DFT results

At the r2SCAN+D3(BJ) level, AuAsSe4 (P-1) shows a volumetric mass density of 5.577 g/cm^3, an average nearest-neighbor distance of 2.359 Å, a unit cell dimension a of 6.008 Å, a cell length b of 7.491 Å, a length of lattice vector c of 8.055 Å and an average distance d_avg from As to the 4 nearest atoms of 2.336 Å.

According to r2SCAN, Ir2Hf2Ca (I4/mmm) has a volumetric mass density of 11.83 g/cm^3, an average nearest-neighbor distance of 2.782 Å, a unit cell dimension a of 4.447 Å, a length of lattice vector c of 11.10 Å and an average nearest-neighbor distance at the 4-coordinate Hf site of 2.672 Å.

According to r2SCAN, SnLa2BaO6 (R3) has a volumetric mass density of 6.188 g/cm^3, an average nearest-neighbor distance of 2.204 Å, a unit cell dimension a of 6.101 Å, a length of lattice vector c of 15.73 Å and an average nearest-neighbor distance at the 6-coordinate Ba site of 2.708 Å.

According to r2SCAN, carbon (Fd-3m) (-0.5% uniaxial strain parallel to [110]) has a volumetric mass density of 3.542 g/cm^3, an average nearest-neighbor distance of 1.538 Å, a distance from carbon to the closest atom in its first coordination shell of 1.538 Å, a longest C–neighbour distance in the first coordination sphere of 1.543 Å and a mean strain normal to the load axis of 0.029 %. In the lab, unstrained C (diamond, Fd-3m) shows a density of 3.51 g/cm³ (298 K, type I).

According to HSE06, AlInLi2Se4 (I-4) has a volumetric mass density of 3.959 g/cm^3, an average nearest-neighbor distance of 2.462 Å, a unit cell dimension a of 5.930 Å, a length of lattice vector c of 11.25 Å and an average distance d_avg from Li to the 4 nearest atoms of 2.558 Å.

According to PBEsol, PdRhWV (Pmmm) has a volumetric mass density of 13.19 g/cm^3, an average nearest-neighbor distance of 2.676 Å, a unit cell dimension a of 3.747 Å, a cell length b of 3.823 Å, a length of lattice vector c of 3.904 Å and an average nearest-neighbor distance at the 12-coordinate Pd site of 2.705 Å.

According to PBEsol, GaRhRuZr (F-43m) has a volumetric mass density of 10.03 g/cm^3, an average nearest-neighbor distance of 2.697 Å, a unit cell dimension a of 6.229 Å and an average nearest-neighbor distance at the 8-coordinate Rh site of 2.697 Å.

At the PBEsol level, GaAlAu2SSe3 (P1) shows a volumetric mass density of 6.960 g/cm^3, an average nearest-neighbor distance of 2.382 Å, a unit cell dimension a of 5.815 Å, a cell length b of 5.898 Å, a length of lattice vector c of 6.664 Å and an average distance d_avg from Ga to the 4 nearest atoms of 2.406 Å.